Calculations on the etch step (*O)3SiF + HF(g) + H2O(g) → (*O)2SiF2 + *OH + H2O(g) (HF breaking the Si-O back bond, with H2O as the proton's relay; biaxially strained by -2%) on α-cristobalite SiO$_2$(101) slab terminated by 4.9 single Si–OH groups per nm² of surface (1.57 nm² cell) with HSE06-D3(BJ)//r2SCAN+rVV10 (remark: r2SCAN+rVV10 missed its lab check on barriers) yield an activation energy from the adsorbed state of 1.47 eV, a ΔE$_{TS}$ vs. isolated reactants of 0.21 eV and an energy barrier for the back reaction from the adsorbed product complex of 0.56 eV.